Simulation summary

At the r²SCAN level, Y_Ca in calcium tellurate (Pbcn, No. 60) (1 in 8) shows an a-axis length of 5.199 Å, a lattice parameter b of 12.69 Å, a c of 5.056 Å, a ⟨dNN⟩ (dopant site, 6-fold coordination) of 2.315 Å and a per-atom volume change ΔV/V0 of 0.366 %.